Calculated properties

ordered Cs0.8K0.2F (space group I4) | r2SCAN | energy of formation: -2.86 eV/atom
Ir5Ru3 (space group P4/mmm) | PBEsol | bulk modulus: 374 GPa